{"compound": "monoclinic Pb4MnSn11Te16", "space_group": "#8", "system": "anion: Te", "method": "r²SCAN+rVV10", "hydrolysis reaction energy ΔE for H2Te generation [eV per H₂O]": 0.27}